Calculated properties

SevenNet-l3i5 (machine-learned potential) run on Co₂Ge₃Hf₃ in Cmcm finished: incompressibility = 158 GPa
WC run on CGeSi₆ in Pm finished: electronic DOS in a window of about ±0.4 eV centered on the Fermi energy = 0.106 states/eV per atom
r2SCAN run on BGaSb₂ in R3m, (11-20) facet, 4.0 Å slab finished: IP = 5.22 eV
PW91 run on rutile-type O₂Si, (001) facet, 5.4 Å slab (remark: doubtful: it includes the strain energy of another functional's geometry) finished: surface energy = 0.67 J/m2; vs measured: O2Si (amorphous): mean surface energy = 0.26 J/m² (296 K, total surface energy (enthalpy), heat of solution)
LDA run on FeNiSi₄ in R-3m, (11-20) facet, 7.6 Å slab (remark: doubtful) finished: electronic DOS in a window of about ±0.2 eV centered on the Fermi energy = 0.613 states/eV per atom
PBEsol run on Au₇Cs₃RbSn₂ in R3m finished: electronic DOS in a window of about ±0.4 eV centered on the Fermi energy = 0.264 states/eV per atom, enthalpy of mixing ΔH_mix from the R-3m end members Cs₄Au₇Sn₂ and Rb₄Au₇Sn₂ = 1.811 meV atom⁻¹
PBEsol run on AlAsGaP in I2₁2₁2₁ finished: density ρ = 3.912 g/cm³, ⟨dNN⟩ = 2.388 Å, cell parameter a = 5.564 Å, b-axis lattice constant = 5.564 Å, cell parameter along the c axis = 11.11 Å, mean nearest-neighbour (NN) distance of phosphorus for a coordination number of 4 = 2.369 Å
PBE run on Mo₄Ti in Fmmm, (010) facet, 9.0 Å slab finished: electronic DOS in a window of about ±0.2 eV centered on the Fermi energy = 1.013 states/eV per atom
optB88-vdW run on AgAu in R-3m, indium dopant on a silver site (In_Ag), 1 of 16 replaced (remark: doubtful: it includes the strain energy of another functional's geometry) finished: substitution energy E_sub = -0.09 eV
PBEsol run on AgAl₂Cu in P4mm, (110) facet, 4.0 Å slab finished: electronic DOS in a window of about ±0.2 eV centered on the Fermi energy = 0.371 states/eV per atom
PET-OMat-S (machine-learned potential) run on AlB₂Mn₂ MAB phase, (100) facet, 10.1 Å slab finished: surface energy = 3.01 J/m2
HSEsol run on marcasite-type RuTe₂ in Pnnm, (100) facet, 13.4 Å slab finished: calculated VBM–CBM gap = 0.00 eV; vs measured: bulk RuTe2 (phase not stated): band gap = 0.25 eV
PBE run on CSi₂ in C2/m, (010) facet, 6.5 Å slab finished: E_vac − EF = 4.63 eV
r2SCAN run on GePt₂Si in Pmn2₁, gallium dopant on a germanium site (Ga_Ge), doped with 25% gallium finished: cell parameter a = 3.627 Å, b-axis lattice constant = 5.695 Å, cell parameter along the c axis = 6.060 Å, average distance from the impurity site to the 8 nearest atoms = 2.679 Å, volume change per atom = -0.683 %
PET-OMat-S (machine-learned potential) run on Sb₆SeTe₈ in P1, neutral missing tellurium atom (V_Te) (site 2 of 8), relative to the pure elements, supercell of 30 atoms finished: ΔEf = 1.55 eV
r2SCAN+rVV10 run on BaO₁₂PbSr₂Ti₄ in P4/mmm (remark: doubtful: it includes the strain energy of another functional's geometry) finished: enthalpy of mixing ΔH_mix from the P4/mmm end members BaSrTi₂O₆ and PbSrTi₂O₆ = 0.742 meV atom⁻¹
PBE run on FH₃Tl₄, 2D sheet (remark: doubtful: the cell and its end members may not have kept one structure) finished: E_mix (reference: TlF and TlH sheets of the same type) = 5.483 meV atom⁻¹
HSE06@PBE run on Mg₄N₈Si₃Sn in P-4 finished: calculated widest gap in the density of states around EF = 4.178 eV, calculated HOMO-LUMO gap = 4.178 eV
rSCAN run on C₂Ge₂Mg₂SSe in Fmm2 (remark: doubtful) finished: hole effective mass (harmonic mean over directions) = 0.822 mₑ
PBE run on O₃SiZn in C2/m, (100) facet, 11.8 Å slab (remark: doubtful: it includes the strain energy of another functional's geometry) finished: surface energy = 1.41 J/m2
PBE run on CNTi₂ in R-3m, zirconium dopant on a titanium site (Zr_Ti), doped with 25% zirconium finished: cell parameter a = 3.105 Å, cell parameter along the c axis = 15.20 Å, average distance from the impurity site to the 6 nearest atoms = 2.270 Å, volume change per atom = 7.099 %
PBE run on AsGaInP in R3m, (11-20) facet, 12.4 Å slab finished: conduction band minimum below the vacuum level = 4.12 eV
PBE run on HfNb₂O₈Ti in Cmm2 finished: cell parameter a = 6.797 Å, b-axis lattice constant = 6.805 Å, cell parameter along the c axis = 6.200 Å, density ρ = 6.256 g/cm³, ⟨dNN⟩ = 2.031 Å, mean nearest-neighbour (NN) distance of niobium for a coordination number of 6 = 2.037 Å
RPBE run on MoRu₃ in Fm-3m finished: electronic DOS in a window of about ±0.4 eV centered on the Fermi energy = 1.526 states/eV per atom, spin polarization ratio near the Fermi energy = -7.94 %, largest single-site spin moment (m_max) = 1.155 Bohr magnetons
PBE run on Ta2VC3 in Immm, (010) surface, 10.9 Å film finished: E_vac − EF = 3.94 eV
HSEsol run on HfPtSSe₃ in Cm, 2D sheet, 2 ML (remark: doubtful) finished: IP = 5.91 eV
PET-OMat-S (machine-learned potential) run on FeNaO₂ in R-3m, (11-20) facet, 4.3 Å slab finished: surface energy = 1.23 J/m2
WC run on B2 AuZn, (110) facet, 13.5 Å slab finished: E_vac − EF = 4.97 eV
r2SCAN run on Al₄GaN₅ in R3m (remark: doubtful: it includes the strain energy of another functional's geometry) finished: formation energy from the elements = -1.46 eV per atom
PBEsol run on Al₂GaInO₆ in P1 (remark: doubtful: it relaxed to a cell whose proportions differ from the given one's by over 8%) finished: hole effective mass (harmonic mean over directions) = 4.306 mₑ
PBE+D3(BJ) run on InS₂Se₂Ta in Pm finished: cell parameter a = 5.825 Å, b-axis lattice constant = 3.616 Å, cell parameter along the c axis = 6.684 Å, density ρ = 6.114 g/cm³, ⟨dNN⟩ = 2.524 Å, angle between the a and c axes of the conventional cell = 92.30 degrees
rev-vdW-DF2 run on GeSb₂Se₂Te₂ in R3m, 2D sheet, 2 ML finished: ⟨dNN⟩ = 2.872 Å, vertical height h between the lowest and highest atoms = 24.16 Å, mean spacing of neighbouring layers = 13.45 Å